Simulation summary

monoclinic zirconium(IV) oxide, Cl(O)-Y(Zr), charge -1, spin 1/2, on the O site with 3 Zr at a mean 2.09 Å, about C1 symmetry, nucleus: Zr with 7 O at 2.06 to 2.29 Å, 5.56 Å from the atom with the most spin
functional: r²SCAN on HSE06 geometries
remark: not checked against measurements
⁹¹Zr nuclear quadrupole coupling constant (NQCC): -25.4 MHz